Simulation summary

## amorphous InGaZnO4 of low density (4.75 g/cm³), O atom (of a hydroxyl; neighbours Ga at 1.87 Å (which has 4 O), Ga at 1.90 Å (4 O); H at 1.000 Å; 1.0 Å from the defect) at interstitial H (charge +1; as a hydroxyl; nearest metals Ga at 2.5 Å, Ga at 2.5 Å, Zn at 2.6 Å, In at 2.9 Å and In at 3.2 Å)
r²SCAN with a full core hole results
remark: such values missed their lab check; a learned potential made the glass; the structure isn't a minimum in HSE06
O K-edge XANES onset shift (same atom, with defect minus without): 1.91 eV
O K-edge XAS spectral centroid relative to that of the same atom in the absence of the defect: 1.28 eV